{"compound": "orthorhombic YTe3", "space_group": "Cmcm, No. 63", "method": "r2SCAN+rVV10", "n(Y 4d) per atom summed over filled states": 2.0, "n(Te 5s) per atom summed over filled states": 1.8, "tellurium 5s band centre (filled states only, Fermi level at zero) [eV]": -11.16, "n(Te 5p) per atom summed over filled states": 4.3, "tellurium 5p band centre (filled states only, Fermi level at zero) [eV]": -2.79}
{"compound": "BaZr4Te8", "space_group": "R-3m", "method": "r2SCAN+rVV10", "electric field gradient Vzz at Ba [×10²¹ V/m²]": -5.03, "EFG asymmetry parameter η at the Ba site": 0.00, "Ba quadrupolar coupling magnitude [MHz]": 28.7, "position of the highest-frequency peak in the barium NQR spectrum [MHz]": 14.4}
{"compound": "HfTi2Rh", "space_group": "P4/mmm", "method": "DFT (r2SCAN)", "real part of the dielectric constant at a wavelength of 633 nm": -4.7, "optical dielectric constant (imaginary part, 633 nm)": 23}
{"compound": "cubic SnZnNiCo", "space_group": "F-43m, No. 216", "method": "DFT (r2SCAN)", "volume-specific absorption cross-section σ_abs/V of a small sphere in H₂O (400–700 nm) [μm²/μm³]": 17, "volume-specific absorption cross-section σ_abs/V of a small sphere in H₂O (700–1350 nm) [μm²/μm³]": 9.4}
{"compound": "Ti4MnRu5", "space_group": "P4/mmm", "system": "99Ru Mössbauer spectrum", "method": "DFT (r2SCAN)", "mean IS (vs. metallic Ru) [mm/s]": -0.02}
{"compound": "tetragonal NiMnZrSi2", "space_group": "I-4m2, No. 119", "method": "DFT (r2SCAN)", "bulk modulus [GPa]": 146}
{"compound": "monoclinic Ag2CuMg8", "space_group": "C2/m, No. 12", "method": "DFT (r2SCAN)", "real part of the dielectric constant at a wavelength of 633 nm": -26, "optical dielectric constant (imaginary part, 633 nm)": 18}
{"compound": "hexagonal Zn3PdSc3Ge2", "space_group": "P-62m, No. 189", "method": "DFT (r2SCAN)", "(ρλ)_max (worst transport axis) [×10⁻¹⁶ Ω m²]": 35.3}
{"compound": "Sm3FeGaS7", "space_group": "P63", "method": "DFT (r2SCAN)", "average on-site plus induced spin moment μs per Fe [μB]": 3.89}
{"compound": "monoclinic PuZnKO5", "space_group": "C2/c, No. 15", "method": "DFT (r2SCAN)", "abs(m_spin) on Pu (SOC) [μB]": 1.04}
{"compound": "monoclinic MnRbIBr2", "space_group": "P21/m, No. 11", "method": "r2SCAN+U+rVV10", "magnetic moment [μB/atom]": 0.0}
{"compound": "tetragonal AgMg2Y3", "space_group": "P4/mmm, No. 123", "method": "DFT (r2SCAN)", "bare intraband plasma frequency ħω_p [eV]": 3.46, "lowest principal unscreened plasma frequency [eV]": 3.29, "lowest bulk plasmon energy [eV]": 11.10, "plasmonic quality factor −ε1/ε2 at 633 nm": 0.18, "solar absorptance of an opaque sample [%]": 44, "visible light transmittance of a 10 nm film [%]": 32}
{"compound": "orthorhombic PdHf3Sb7", "space_group": "Pnma, No. 62", "method": "DFT (r2SCAN)", "formation energy from the elements [eV/atom]": -0.5}
{"compound": "tetragonal Hf3Ba8Sb4O24", "space_group": "I4/mmm, No. 139", "method": "DFT (r2SCAN)", "bulk modulus divided by modulus of rigidity": 1.58, "longitudinal acoustic velocity [km s⁻¹]": 5.94, "transverse sound velocity [km s⁻¹]": 3.48, "average sound speed v_avg [km s⁻¹]": 3.86, "TD [K]": 471, "κ_min [W/(m·K)]": 1.2}
{"compound": "Ag6TeO6", "space_group": "R-3", "method": "DFT (r2SCAN)", "formation energy from the elements [eV/atom]": -0.5}
{"compound": "AgGaSn", "space_group": "Cm", "method": "DFT (r2SCAN)", "PDOS(EF) of silver 4d orbitals per eV per atom of Ag": 0.058, "PDOS(EF) of gallium 4s orbitals per eV per atom of Ga": 0.10, "PDOS(EF) of gallium 4p orbitals per eV per atom of Ga": 0.24, "PDOS(EF) of tin 5s orbitals per eV per atom of Sn": 0.077, "PDOS(EF) of tin 5p orbitals per eV per atom of Sn": 0.41}